First-principles data

VMo$_{4}$(010) (space group Fmmm, No. 69), film thickness 8.9 Å by PBE → mean nearest-neighbor separation 2.632 Å, vertical distance between the film's topmost and bottommost nuclei 6.574 Å, separation of the closest pair of atoms 2.621 Å